Simulation summary

Task: estimate the GGA-PBEsol result for interstitial H in 2H-WS2 (P63/mmc) (2H polytype, at the measured lattice, charge 0, Cs symmetry).
Answer: H–S bond length at the defect 1.478 Å

Q: What does GGA-PBEsol give for the Hᵢ defect in 2H-MoS₂ (2H structure with measured lattice constants, Cs-symmetric defect in charge state 0)?
A: The H–S bond length at the defect is 1.445 Å.